r2SCAN run on Cd1 Cu3 S4 (P4mm) (remark: doubtful: it includes the strain energy of another functional's geometry) finished: energy of formation = -0.1 eV/atom
PBEsol run on Hf1 N6 Ti5 (P6̄m2) finished: energy of formation = -1.8 eV/atom
SevenNet-l3i5 (machine-learned potential) run on C2 Nb2 Sr1 (P2/m) finished: energy of formation = 0.1 eV/atom
r2SCAN run on Al6 Ta1 Ti1 (Cmmm) finished: energy of formation = -0.4 eV/atom
PBE run on In1 Lu1 O7 Si2 (C2) (remark: doubtful: it includes the strain energy of another functional's geometry) finished: energy of formation = -2.7 eV/atom
PW91 run on Mo1 Re1 Te4 (P6̄m2) (remark: doubtful: it includes the strain energy of another functional's geometry) finished: energy of formation = 0.0 eV/atom
r2SCAN run on HfTiN2 (P4/mmm) (remark: doubtful: it includes the strain energy of another functional's geometry) finished: energy of formation = -1.9 eV/atom
PBE run on Pd2 Pt1 Si4 W1 (Pm) finished: energy of formation = -0.4 eV/atom